DFT-PBEsol gives rhombohedral CaB2HfO6 [R-3c, #167] ((0001) in-plane biaxial strain of -3.6%) a lowest optical phonon at the zone centre (negative if imaginary) of 38.58 cm⁻¹, a mean electronic relative permittivity of 3.430, a long-wavelength refractive index (mean over directions) of 1.852 and a birefringence (extraordinary less ordinary index) of -0.090. PET-OMAD-S (machine-learned potential) predicts that monoclinic Ba3SSe2 [C2/c, #15] has a lowest optical phonon at the zone centre (negative if imaginary) of 61.95 cm⁻¹, a mean lattice thermal conductivity at 300 K of 3.236 W/(m K) and a mean lattice thermal conductivity at 300 K with a single isotope of each element of 3.254 W/(m K). DFT-r2SCAN predicts that hexagonal potassium lanthanum sulfide [P63/mmc, #194] has a lowest optical phonon at the zone centre (negative if imaginary) of 37.05 cm⁻¹, a mean electronic relative permittivity of 4.342, a long-wavelength refractive index (mean over directions) of 2.084 and a birefringence (extraordinary less ordinary index) of -0.256. DFT-PBEsol gives cubic CdSiF6 [Fm-3m, #225] (P = 16 GPa) a lowest optical phonon at the zone centre (negative if imaginary) of -154.3 cm⁻¹, a mean electronic relative permittivity of 2.031, a long-wavelength refractive index (mean over directions) of 1.425 and a birefringence (extraordinary less ordinary index) of 0.000. DFT (LDA) predicts that tetragonal VGeSb [I4mm, #107] (with the lattice vectors of VGeAs) has a lowest optical phonon at the zone centre (negative if imaginary) of 203.2 cm⁻¹. DFT-PBEsol predicts that Cd2Mg3ZnSe6 [P1] has a lowest optical phonon at the zone centre (negative if imaginary) of 40.84 cm⁻¹, a mean electronic relative permittivity of 5.953 and a long-wavelength refractive index (mean over directions) of 2.440. DFT-HSE06 gives tetragonal ZrAgCu [I4mm, #107] a lowest optical phonon at the zone centre (negative if imaginary) of 140.4 cm⁻¹. r²SCAN+D3(BJ)-ATM gives orthorhombic BeZn2S3 [Imm2, #44] (P = 3 GPa) a lowest optical phonon at the zone centre (negative if imaginary) of 92.14 cm⁻¹, a mean electronic relative permittivity of 5.336 and a long-wavelength refractive index (mean over directions) of 2.310. PET-OMAD-S (machine-learned potential) gives RbScTe2 [P-3m1] a lowest optical phonon at the zone centre (negative if imaginary) of 61.73 cm⁻¹. DFT-PBEsol predicts that tetragonal Mo3Rh2Pt [P4/mmm, #123] has a lowest optical phonon at the zone centre (negative if imaginary) of 89.46 cm⁻¹, a resistivity from phonons at 300 K (in the basal plane) of 10.05 μΩ cm, a resistivity from phonons at 300 K (along c) of 14.57 μΩ cm, an electron-phonon coupling constant λ of 0.388 and an electrons' mean free path at 300 K of 10.59 nm. r²SCAN+D3(BJ) predicts that Zr3SeS5 [R3] (+1% biaxial strain in the (0001) plane, other dimensions held) has a lowest optical phonon at the zone centre (negative if imaginary) of 64.63 cm⁻¹. vdW-DF3-opt2 gives rhombohedral TaNbCuAl3 [R3m, #160] (uniaxially strained by +2% along [1-100]) a lowest optical phonon at the zone centre (negative if imaginary) of 111.6 cm⁻¹. rigid-ion Morse (force field) gives monoclinic ZrGe2O6 [Cm, #8] (remark: doubtful) a lowest optical phonon at the zone centre (negative if imaginary) of 181.8 cm⁻¹. DFT (LDA) predicts that greenockite (cadmium sulfide) (uniaxially strained by -1.5% along [1-100]) has a lowest optical phonon at the zone centre (negative if imaginary) of 39.15 cm⁻¹. CAM-B3LYP+SOC predicts that rhombohedral Y2Sc2AlN5 [R3m, #160] has a lowest optical phonon at the zone centre (negative if imaginary) of 104.0 cm⁻¹. DFT (LDA) gives tetragonal aluminum phosphide [P42/mnm, #136] (with the lattice vectors of AlAs) a lowest optical phonon at the zone centre (negative if imaginary) of 75.90 cm⁻¹.